N on O's site next to interstitial H in cubic Y2O3 in Ia-3 (charge +1, spin 1/2, about C1 symmetry, nucleus: H with 1 N at 1.04 Å and 3 Y at 2.43 to 2.66 Å, part of the defect, 1.04 Å from the atom with the most spin) was studied in HSE06 (remark: this charge is never the stable one), where its principal ¹H hyperfine value (smallest in size) equals 3.99 MHz, its principal ¹H hyperfine value (middle in size) equals -49.6 MHz and its principal ¹H hyperfine value (largest in size) equals -90.3 MHz.